Computed values

Compound, Space group, Functional, Distance to the next valence band [eV]
BaAu2Te2, "I41/amd, #141", r2SCAN+rVV10, 0.00